Simulation summary

| Formula | System | Theory | Remark | log10 of the rate constant from the adsorbed state in s⁻¹ at 250 °C |
|---|---|---|---|---|
| bare (100) face of TiN | reaction [C6H6N]* + Cu(dmap)2 → dmap* + [C6H6N]Cu(dmap) (Cu(dmap)2 = bis(1-dimethylamino-2-propoxo)copper) at a full inhibitor layer of aniline (bound by aniline → C6H6N* + ½ H2; 4.5 per nm²), 1.78 nm² cell, gas at 10 Pa | transition-state theory on r2SCAN+rVV10 | not checked against measurements; from a constrained structure, not a true saddle; its electronic state is in doubt; with estimated vibrations | -38.3 |
| SiOCH model surface of methylated a-SiO₂ (2.8 Si-CH₃/nm², 1.4 OH/nm²) | reaction PhPO3H2 → C6H6O3P* + H* (by O-H scission, opening one of the surface's Si-O bonds; PhPO3H2 = phenylphosphonic acid), 1.45 nm² cell, gas at 10 Pa | transition-state theory on ωB97M-V//r2SCAN+rVV10 | r2SCAN+rVV10 missed its lab check on sticking probabilities; a lower path may exist; one patch of a glass that a learned potential made; the slab may have a lower form; with estimated vibrations | -4.3 |
| amorphous HfO2 with 6.7 OH per nm² | reaction O-[C6H12BO2]* + HfCl4 → O-HfCl3* + [C6H12BO2]Cl at a full inhibitor layer of pinacolborane (bound by HBpin + H* → BC6H12O2* + H2; 3.3 per nm²), less one molecule per cell,, 1.19 nm² cell, gas at 10 Pa | transition-state theory on ωB97M-V//r2SCAN+rVV10 | not checked against measurements; one patch of a glass that a learned potential made; with estimated vibrations | 3.9 |
| clean tungsten (110) surface | reaction [C2H3O2]* + MoO2(acac)2 → acac* + [C2H3O2]MoO2(acac)* (MoO2(acac)2 = bis(acetylacetonato)dioxomolybdenum) at a full inhibitor layer of acetic acid (bound by AcOH → C2H3O2* + ½ H2; 7.4 per nm²), less one molecule per cell,, 1.48 nm² cell, gas at 10 Pa | transition-state theory on optB88-vdW//r2SCAN+rVV10 | not checked against measurements; from a constrained structure, not a true saddle; its electronic state is in doubt; with estimated vibrations | -51.8 |
| clean ruthenium (0001) surface | reaction [C6H17N2Si]* + HfCpCl3 → Cl* + [C6H17N2Si]Hf(C5H5)Cl2* (HfCpCl3 = trichloro(cyclopentadienyl)hafnium) at a full inhibitor layer of bis(dimethylamino)dimethylsilane (bound by SiMe2(NMe2)2 → SiC6H17N2* + ½ H2; 1.9 per nm²), 1.57 nm² cell, gas at 10 Pa | transition-state theory on r2SCAN+rVV10 | not checked against measurements; from a constrained structure, not a true saddle; with estimated vibrations | 0.4 |
| bare Cu(111) | reaction [C9H16N2]* + Ru(tmm)(CO)3 → [C9H16N2]Ru(tmm)(CO)2* + CO (Ru(tmm)(CO)3 = tricarbonyl(trimethylenemethane)ruthenium) at a full inhibitor layer of 1,3-diisopropylimidazol-2-ylidene (bound by IiPr → IiPr*; 1.3 per nm²), 1.48 nm² cell, gas at 10 Pa | transition-state theory on optB88-vdW//r2SCAN+rVV10 | not checked against measurements; from a constrained structure, not a true saddle; with estimated vibrations | -23.5 |